DFT results

NbZr₂N₃ (101̄0) (space group P3̄m1, No. 164), 5.5 Å film; DFT-PBEsol; surface energy: 2.7 J/m2